Crystal	Symmetry	Method	Remark	Result
RbCa(O2)3	Pm-3, no. 200	r2SCAN	the magnetic order is undecided	net magnetic moment μ 0.00 μB per atom
V6SeS11	Pmn21, no. 31	r²SCAN+rVV10	-	elastic shear modulus 30 GPa; Young's modulus of elasticity 73 GPa
SrMo2P2	I4/mmm, no. 139	PBE	-	computed band-gap energy 0.00 eV
Cs2P4O11	C2, no. 5	r2SCAN	-	r2SCAN-calculated ε_inf 2.05
Th3C2S2	R-3m, no. 166	r²SCAN+rVV10	-	E_form -1.05 eV per atom
Rb2NbHO3	I4mm, no. 107	HSE06	-	computed band-gap energy 2.74 eV
NaNi2AlO6	C2/m, no. 12	r²SCAN+rVV10	-	average volume per atom 9.9 Å³/atom
BaBeCoO4	P63, no. 173	r²SCAN+U	-	E_form -2.16 eV per atom